Computed values

Task: estimate the r2SCAN+rVV10 result for rhombohedral TlGdTe2 (R-3m).
Answer: rms atomic displacement of thallium per Cartesian direction at 298 K 0.155 Å, rms atomic displacement of gadolinium per Cartesian direction at 298 K 0.104 Å and rms atomic displacement of tellurium per Cartesian direction at 298 K 0.107 Å

Task: estimate the r²SCAN result for Ba3SrF8 (I4/mmm).
Answer: rms atomic displacement of barium per Cartesian direction at 298 K 0.089 Å, rms atomic displacement of strontium per Cartesian direction at 298 K 0.089 Å and rms atomic displacement of fluorine per Cartesian direction at 298 K 0.111 Å